Calculated properties

- cubic Cs₂TiI₆: r2SCAN+rVV10, averaged at 300 K mean hole mass 1.09 mₑ
- LaCoO3 [P-1]: r2SCAN, averaged at 300 K mean hole mass 4.02 mₑ
- CaBiO2Br [I4mm]: r2SCAN+rVV10, averaged at 300 K mean hole mass 2.59 mₑ
- Tl₂CdSnTe₄ [I4̄2m]: r2SCAN+rVV10, averaged at 300 K mean hole mass 0.41 mₑ
- SbF₃ [Ama2]: r2SCAN+D4, averaged at 300 K mean hole mass 2.50 mₑ
- Ac₂NiMnO₆ [Fm3̄m]: r2SCAN+U, averaged at 300 K mean hole mass 0.69 mₑ
- YO(OH) [Pm]: r2SCAN+rVV10, averaged at 300 K mean hole mass 1.63 mₑ
- ZrTiS4 [P2/m]: a calculation of effective masses (r2SCAN on HSE06+D3's structure, without spin-orbit coupling) mean hole mass 0.52 mₑ, hole mass in the lightest direction 0.20 mₑ, hole mass in the heaviest direction 2.32 mₑ, density-of-states mass of the holes 1.34 mₑ, holes' distance to the next band at their edge 0.22 eV, holes' least distance to the next band, among the states near their edge 0.14 eV
- BeIn₂S₄ [I4̄]: r2SCAN, averaged at 300 K mean hole mass 0.89 mₑ